Calculated properties

HSE06 hybrid DFT predicts that Si on As's site with added H near the interface of Al2O3 on As-terminated In0.5Ga0.5As(001) (3.8 Å into the In0.5Ga0.5As from interface 1, the upper As-terminated (001) face of In0.5Ga0.5As against Al2O3) (remark: one site in one model; the passivant doesn't stay bonded at the defect; its depth differs with its charge; not checked against measurements) has a binding energy (positive if bound) relative to a free H atom (charge -1 before and after) of 1.03 eV.

r2SCAN meta-GGA predicts that F on N's site with added H near the interface of SiO2 on the polar faces of GaN (depth 3.2 Å in the GaN, Ga-polar (0001) face against SiO$_{2}$, interface 1) (remark: one site in one model; not checked against measurements) has a binding energy (positive if bound) relative to a free H atom (Fermi level at mid-gap of GaN) of 1.85 eV and a binding energy (positive if bound) relative to a free H atom (Fermi level at the CBM of GaN) of 2.19 eV.

r2SCAN meta-GGA gives C substituting for O, with H added, near the a-HfO$_{2}$/a-InGa$_{3}$Zn$_{2}$O$_{8}$ interface (1.9 Å from interface 1 on the amorphous InGa$_{3}$Zn$_{2}$O$_{8}$ side) (remark: one site in one model; includes a wider rearrangement of the stack; an unsure charge correction; the passivant doesn't stay bonded at the defect; not checked against measurements) a binding energy (positive if bound) relative to a free H atom (Fermi level at the VBM of amorphous InGa3Zn2O8) of 4.57 eV, a binding energy (positive if bound) relative to a free H atom (Fermi level at mid-gap of amorphous InGa3Zn2O8) of 3.72 eV and a binding energy (positive if bound) relative to a free H atom (Fermi level at the CBM of amorphous InGa3Zn2O8) of 2.86 eV.

HSE06 hybrid DFT gives N on O's site with added H near the interface of amorphous Al2O3 on amorphous InGaZnO4 (6.5 Å into the amorphous InGaZnO4 from interface 1) (remark: one site in one model; includes a wider rearrangement of the stack; the passivant doesn't stay bonded at the defect; not checked against measurements) a binding energy (positive if bound) relative to a free H atom (charge +3 before and after) of 3.02 eV and a binding energy (positive if bound) relative to a free H atom (charge +2 before and after) of 2.66 eV.

HSE06 hybrid DFT gives Sn substituting for In, with H added, near the a-HfO$_{2}$/a-In$_{3}$GaZn$_{2}$O$_{8}$ interface (1.5 Å from interface 1 on the amorphous In$_{3}$GaZn$_{2}$O$_{8}$ side) (remark: one site in one model; its depth differs with its charge; not checked against measurements) a binding energy (positive if bound) relative to a free H atom (charge +1 before and after) of 2.40 eV.

r2SCAN meta-GGA predicts that the P_Si–H complex near the interface between SiO$_{2}$ and the polar faces of 4H-SiC (at a depth of 5.8 Å in 4H-SiC, measured from interface 1 between its Si face (0001) and SiO$_{2}$) (remark: one site in one model; the passivant doesn't stay bonded at the defect; not checked against measurements) has a binding energy (positive if bound) relative to a free H atom (Fermi level at the VBM of 4H-SiC) of 0.97 eV, a binding energy (positive if bound) relative to a free H atom (Fermi level at mid-gap of 4H-SiC) of 0.28 eV and a binding energy (positive if bound) relative to a free H atom (Fermi level at the CBM of 4H-SiC) of 1.58 eV.

HISS gives an N dangling bond (backed by two Si and one Ga) with added H near the interface of Si3N4 on the polar faces of GaN (1.3 Å into the amorphous Si3N4 from interface 1, the Ga face, (0001), of GaN against Si3N4) (remark: one site in one model; a lower structure may be missing; not checked against measurements) a binding energy (positive if bound) relative to a free H atom (Fermi level at mid-gap of GaN) of 4.02 eV and a binding energy (positive if bound) relative to a free H atom (Fermi level at the CBM of GaN) of 1.99 eV.

HISS gives oxygen-vacancy–hydrogen complex near the interface of an amorphous ZrO$_{2}$ film on amorphous Al$_{2}$O$_{3}$ (0.6 Å from interface 1 on the amorphous ZrO$_{2}$ side) (remark: one site in one model; not checked against measurements) a binding energy (positive if bound) relative to a free H atom (charge 0 before and after) of 2.78 eV and a binding energy (positive if bound) relative to a free H atom (Fermi level at the CBM of amorphous ZrO2) of 3.21 eV.

HSE06 hybrid DFT predicts that the H-decorated V_O near the interface between the (100) face of orthorhombic Hf$_{0.5}$Zr$_{0.5}$O$_{2}$ and amorphous Al$_{2}$O$_{3}$ (0.7 Å from interface 1 on the amorphous Al$_{2}$O$_{3}$ side) (remark: one site in one model; a lower structure may be missing; the passivant doesn't stay bonded at the defect; its depth differs with its charge; not checked against measurements) has a binding energy (positive if bound) relative to a free H atom (Fermi level at the VBM of orthorhombic Hf0.5Zr0.5O2) of 4.97 eV and a binding energy (positive if bound) relative to a free H atom (Fermi level at mid-gap of orthorhombic Hf0.5Zr0.5O2) of 2.19 eV.